Simulation summary

wurtzite GaN (space group P63mc), Pd on Ga's site, charge +1, spin 1, about C3v symmetry | PBEsol on HSE06 geometries | summed spin population Σρ(Ga) 0.08 electrons | summed spin population Σρ(N) 1.15 electrons | summed spin population Σρ(Pd) 0.76 electrons
β-Ga₂O₃, Ta atom occupying a Ga lattice site, charge +1, spin 1/2, on the Ga site with 6 O at a mean 2.00 Å, about Cs symmetry | PBEsol on HSE06 geometries (remark: sensitive to the k-mesh) | summed spin population Σρ(Ga) 0.19 electrons | summed spin population Σρ(O) 0.35 electrons | summed spin population Σρ(Ta) 0.47 electrons